Simulation summary

crystal & symmetry & case & functional & remark & result & experiment \\
\hline
LaAsP & P21/c & (110) surface, 10.1 Å film & HSEsol+SOC & - & computed VBM–CBM gap 0.00 eV & - \\
Sr2Fe2OSe2F2 & I4/mmm & (100) surface, 4.0 Å film & DFT-r2SCAN & - & maximum spin magnetic moment on a single atom 3.388 μB & - \\
Mg$_2$Ga$_3$AlO$_8$ & No. 12 & neutral V$_\text{O}$ defect (next to 1 Al, 2 Ga and 1 Mg), 28-atom cell & DFT-PBEsol & - & computed maximum gap around the Fermi energy 1.718 eV; computed E$_{LUMO}$ − E$_{HOMO}$ 1.718 eV & - \\
IrPt$_3$ & No. 129 & (100) slab, 4.1 Å film & DFT-PBEsol & - & work function Φ 5.33 eV & - \\
Ag$_2$CdGeS$_4$ & No. 121 & - & HSE12 & - & computed VBM–CBM gap 2.02 eV & Ag2CdGeS4 (orthorhombic): band gap = 2.32 eV \\
K2VFCl4 & P4/mmm & Co substituting for V, 1 in 4 & DFT-r2SCAN & - & substitution energy 3.17 eV & - \\
Co3Pd & I4/mmm & (100) surface, 7.2 Å film & TM & - & electronic DOS in a window of about ±0.2 eV centered on the Fermi energy 0.885 states/eV per atom; DOS spin polarization near E$_F$ -65.77 %; maximum spin magnetic moment on a single atom 2.021 μB & - \\
TiBi & No. 129 & two-dimensional crystal, 1 layer & rev-vdW-DF2 & - & E$_f$ -0.11 eV atom⁻¹ & - \\
ZrTa$_4$C$_5$ & No. 139 & - & DFT-HSE06 & doubtful: it includes the strain energy of another functional's geometry & E$_f$ -0.80 eV atom⁻¹ & - \\
NaMoF$_6$ & No. 225 & - & DFT-PBEsol & - & electronic DOS in a window of about ±0.2 eV centered on the Fermi energy 0.982 states/eV per atom; DOS spin polarization near E$_F$ 100 %; maximum spin magnetic moment on a single atom 0.598 μB & - \\
In$_2$GaN$_3$ & No. 9 & - & r2SCAN+rVV10 & - & computed maximum gap around the Fermi energy 0.610 eV; computed E$_{LUMO}$ − E$_{HOMO}$ 0.610 eV & - \\
Ag$_3$VSe$_4$ & No. 31 & - & DFT-r2SCAN & - & cell parameter a 8.100 Å; length of lattice vector b 7.145 Å; c-axis length 6.992 Å & - \\
CdAl$_4$AsP$_3$S & No. 6 & - & PBEsol+D3(BJ) & - & harmonic mean of the directional hole effective masses 0.378 m_e & - \\
Ba$_9$SrCa$_2$ & No. 123 & neutral C$_\text{i}$ defect, 24-atom cell & DFT-r2SCAN & - & electronic DOS in a window of about ±0.4 eV centered on the Fermi energy 1.423 states/eV per atom & - \\
Ti6VSb2 & P-62m & Pb substituting for Sb, 1 in 6 & DFT-r2SCAN & - & electronic DOS in a window of about ±0.4 eV centered on the Fermi energy 0.965 states/eV per atom & - \\
CaPtAl$_4$ & No. 63 & (110) slab, 4.0 Å film & DFT-r2SCAN & - & ⟨d$_{NN}$⟩ 2.581 Å; distance between the top and bottom atomic planes of the slab 2.995 Å; separation of the closest pair of atoms 2.458 Å & - \\